First-principles data

At the DFT-HSE06 level, nitrogen incorporated on the oxygen sublattice (site 4 of 4) in UCu2P2O10 in #12 (sublattice concentration 1/20) shows a theoretical gap between filled and empty levels of 2.714 eV, a net spin moment of the cell of 1 μB and a largest spin moment on one atom of 0.779 μB.
At the mBEEF level, In2Al2BAs5 in #160 shows a theoretical gap between filled and empty levels of 0.000 eV.